monoclinic Ni₂P₅O₁₆ [P2/c, No. 13] by r2SCAN+U -> longitudinal sound speed 5.32 km/s, transverse sound speed 3.12 km/s, mean sound speed 3.46 km/s, Debye temperature 440 K, minimum lattice thermal conductivity 1.2 W/(m K)